* monoclinic CaMgAsO₄F (C2/c, #15), at p = 8 GPa: DFT-PBEsol (remark: without LO-TO splitting) top zone-centre optical mode 876 cm^-1
* tetragonal TaRhPtZn (I4̄m2, #119): DFT-HSE06 calculated electronic band gap 0.00 eV
* monoclinic ordered VS₁.₅Se₀.₅ (Pm, #6): DFT-HSE06 density of electronic states g(E) within roughly 0.2 eV on either side of the Fermi level 0.111 states/eV per atom, degree of spin polarisation around EF 73.79 %, highest spin magnetic moment among all atomic sites 1.304 μ_B
* rhombohedral ordered AlAs₀.₂Sb₀.₈ (R3m, #160): TASK CBM effective mass 0.20 m_e
* TaCrMn (Imma): PET-OMat-S (machine-learned potential) G_VRH 65.28 GPa, aggregate Young's modulus Y (VRH) 178.4 GPa, isotropic Poisson ratio (VRH) 0.366, longitudinal sound velocity vl (polycrystalline) 5.120 km s⁻¹, transverse elastic wave velocity in the polycrystal 2.353 km s⁻¹, θD from the mean sound velocity 331.4 K
* monoclinic ordered AlP₀.₄As₀.₆ (C2, #5): SOGGA V/N 21.7 Å³/atom
* ZrNb3S8 (P-3m1): rVV10 formation energy from the elements -1.26 eV/atom
* 2H-SiC (P63mc), +2.4% biaxial strain in the (11-20) plane: DFT-r2SCAN ε⊥ (normal to the (112̄0) plane) -0.585 %
* tetragonal Pt₂Pd₃ (I4/mmm, #139): DFT-HSE06 V/N 14.9 Å³/atom
* BeCd3Te4 (Cm): DFT-PBEsol transverse elastic wave velocity in the polycrystal 1.705 km s⁻¹, θD from the mean sound velocity 181.4 K
* Zr5MoSi4 (P4/m): PET-OMAD-S (machine-learned potential) formation energy from the elements -0.90 eV/atom
* tetragonal Sc₂NbZn (P4/mmm, #123), (100) biaxial strain, ε = -2.4%: DFT-HSE06 lowest Γ-point phonon frequency excluding acoustic modes (imaginary reported as negative) 135.6 cm^-1
* rhombohedral TiMo₆ (R3̄m, #166): DFT-HSE06 calculated electronic band gap 0.00 eV
* Ag2ZnSiS2Se2 (Fmm2): rev-vdW-DF2 (remark: doubtful: it includes the strain energy of another functional's geometry) formation energy from the elements -0.42 eV/atom
* orthorhombic ordered BeCdSe₀.₅Te₁.₅ (Fmm2, #42): MVS (remark: doubtful) CBM effective mass 0.30 m_e
* orthorhombic TaNiAl (Imma, #74): PET-OMat-S (machine-learned potential) V/N 14.1 Å³/atom
* monoclinic ordered In₀.₅Al₀.₂₅Ga₀.₂₅Se (Cm, #8): DFT-HSE06 calculated electronic band gap 1.28 eV
* orthorhombic Ti₂MoNi (Cmmm, #65): DFT-r2SCAN V/N 14.6 Å³/atom
* tetragonal Ag₂ZnGa (I4̄m2, #119): DFT-PBEsol incompressibility 100 GPa
* orthorhombic MgIr₃ (Imm2, #44), (001) biaxial strain, ε = -1.5%: PET-OMat-S (machine-learned potential) (remark: without LO-TO splitting) top zone-centre optical mode 351 cm^-1
* SrCa3Ge4 (Cm): PET-OMAD-S (machine-learned potential) lowest Γ-point phonon frequency excluding acoustic modes (imaginary reported as negative) 83.10 cm^-1
* trigonal SrMgCu₂As₂ (P3̄m1, #164): DFT-HSE06 V/N 19.2 Å³/atom
* V3NbN4 (I4/mmm): r2SCAN+SOC formation energy from the elements -1.12 eV/atom
* cubic Ti₃Rh (Fm3̄m, #225): PBEsol+SOC (remark: not the ground state) density of electronic states g(E) within roughly 0.2 eV on either side of the Fermi level 1.575 states/eV per atom, highest spin magnetic moment among all atomic sites 0.803 μ_B, maximum absolute local orbital moment 0.018 μ_B